PbSn₃Cs₄Cl₁₂ [#229] by MACE-MPA-0 (machine-learned potential) => ΘD (elastic) 177.7 K
Y₂La₄O₉ (001) surface [#12], 8.8 Å slab by r²SCAN => EA 1.1 eV